Calculated properties

With Boltzmann equation in r²SCAN, we obtain for tetragonal AgCuGa₂Se₄ [I4̄, tetragonal] a r2SCAN BTE coherent share of κ_lat at 300 K of 5.00 %, a ratio of maximum to minimum directional lattice thermal conductivity at 300 K from the Boltzmann transport equation with the r2SCAN functional of 1.08, a worst-direction phonon thermal conductivity kph at 300 K (Boltzmann transport, r2SCAN) of 2.04 W/(m K), an average phonon broadening relative to mode frequency at 300 K from the BTE with the r2SCAN functional of 3.40 % and an average lattice thermal conductivity at 300 K (r2SCAN) of 2.15 W/(m K). Calculations on Ag2MgSiTe4 [I-42m] with DFT-r2SCAN yield a lattice thermal conductivity κa at 300 K from r2SCAN BTE calculations of 1.29 W/(m K), a κph(300 K) parallel to b from the Peierls–Boltzmann equation at the r²SCAN level of 1.29 W/(m K), a lattice contribution to the c-axis thermal conductivity at 300 K from Boltzmann transport theory at the r2SCAN level of 0.89 W/(m K), a phonon mean free path at which the normalized cumulative κL reaches 0.5 (BTE with r2SCAN, T = 300 K) of 24.1 nm, a r2SCAN-BTE orientationally averaged lattice thermal conductivity at 300 K in the isotopically pure limit of 1.17 W/(m K) and a four-phonon (4ph) share of scattering among the phonons responsible for heat transport at 300 K from the Peierls–Boltzmann equation in r2SCAN of 26.1 %. Calculations on orthorhombic Gd₃AlS₆ [Cmc2₁, orthorhombic] with derived from displacements and Berry phases for the dielectric response (r²SCAN) yield a mean polar phonon frequency of 174 cm-1. With DFT-r2SCAN, we obtain for orthorhombic Al₂Sn₂S₅ [Pna2₁, orthorhombic] a lattice thermal conductivity κa at 300 K from r2SCAN BTE calculations of 1.33 W/(m K), a κph(300 K) parallel to b from the Peierls–Boltzmann equation at the r²SCAN level of 1.70 W/(m K), a lattice contribution to the c-axis thermal conductivity at 300 K from Boltzmann transport theory at the r2SCAN level of 1.40 W/(m K), a phonon mean free path at which the normalized cumulative κL reaches 0.5 (BTE with r2SCAN, T = 300 K) of 37.6 nm, a r2SCAN-BTE orientationally averaged lattice thermal conductivity at 300 K in the isotopically pure limit of 1.49 W/(m K) and a four-phonon (4ph) share of scattering among the phonons responsible for heat transport at 300 K from the Peierls–Boltzmann equation in r2SCAN of 10.1 %. With r²SCAN+rVV10 with independent particles and HSE06's gap, where absorption reaches 1 per μm, we obtain for cubic Cd₃ZnSe₄ [P4̄3m, cubic] (gap: HSE06, wavelength: 193, thickness: 500) an optical absorption edge taken at α = 1 μm⁻¹ of 1.72 eV. With DFT-r2SCAN, we obtain for the trigonal KCaBiCl₆(101̄2) surface [P3̄1c, trigonal] a specific surface energy of 0.19 J m⁻². Calculations on Co21Sn2B6 [Fm-3m] with DFT-r2SCAN yield an E_f of -0.08 eV atom⁻¹. Calculations on Rb2Te2 [P-62m] with DFT-HSE06 yield a calculated lowest direct bandgap of 1.76 eV.